First-principles data

When NaTiNBr in R3m (+3% biaxial strain in the (0001) plane) is calculated with AM05, the net spin moment is 0.25 μ_B/atom.
We ran PBEsol on orthorhombic tridymite (SiO2) in C222_1 (uniaxial strain ∥ [010]: +4.5%) and found that its static dielectric constant κ is 4.0. Experimentally, unstrained SiO2 (amorphous, fused silica) has a static permittivity of 3.75 (293 K).
When the Au-Ag-Cu-In compound Au3Ag2Cu2In2 in P3m1 is calculated with MS2, the D(E) averaged from about 0.2 eV below to about 0.2 eV above EF is 0.269 states/eV per atom.
When the copper indium gallium oxide Cu2InGaO4 in P-3m1 is calculated with BLYP, the G_Hill is 36.57 GPa, the Hill-averaged Young's modulus is 98.86 GPa, the elastic constant C11 is 142.3 GPa, the elastic constant C12 is 69.48 GPa and the elastic constant C13 is 78.87 GPa.
When the magnesium scandium gallium oxide MgScGaO4 in R3m is calculated with TPSS, the effective mass of electrons is 0.40 m_e.
When a two-dimensional structure of SnBiSbSe4 is calculated with HSE06@PBE, the calculated smallest valence-to-conduction band gap at the same k-point is 1.118 eV.
We ran r2SCAN on GeSn3O8 in P2/m and found that its hole effective mass mh* harmonically averaged over directions is 1.449 m_e.
We ran r2SCAN on ordered Ge1.5Sn1.5N4 in P-6 and found that its formation energy from the elements is 0.07 eV atom⁻¹.